DFT-LDA predicts that neutral antisite Te on the Bi sublattice (site 3 of 4) in monoclinic ordered Bi₂Se₁.₅Te₁.₅ (No. 8) (cell size N_atoms = 30) has a computed widest gap near the Fermi level of 0.207 eV and a computed gap between filled and empty levels of 0.000 eV.